Simulation summary

With DFT (PBEsol), we obtain for AgAlTe2 (No. 122) (temperature: 300) a κL in the highest-conductivity direction (BTE, PBEsol, 300 K) of 2.22 W/m·K, an average κL at room temperature without isotope scattering (PBEsol, phonon BTE) of 2.17 W/m·K, a proportion of heat-carrying phonon scattering caused by 4-phonon interactions at room temperature (Peierls-Boltzmann equation, DFT-PBEsol) of 25.4 %, a MFP above which phonons contribute half of κL at room temperature from the Boltzmann transport equation with PBEsol of 87.1 nm, an a-axis lattice thermal conductivity at room temperature (BTE, PBEsol) of 2.22 W/m·K and a b-axis lattice thermal conductivity κ_lat at room temperature (PBEsol, phonon BTE) of 2.22 W/m·K.